| Compound | Space group | Case | Theory | Remark | Result |
|---|---|---|---|---|---|
| ZrHfO4 | Cmmm | lanthanum substitutional on hafnium | DD-RSH-CAM | - | Δr(La) from the lattice site, q = +1 0.40 Å |
| cubic Dy2O3 | - | lanthanum substitutional on dysprosium, Wyckoff 8a site, 6-fold coordinated by O, mean neighbour distance 2.28 Å | DD-RSH-CAM | this charge state isn't settled | Δr(La) from the lattice site, q = +2 0.08 Å |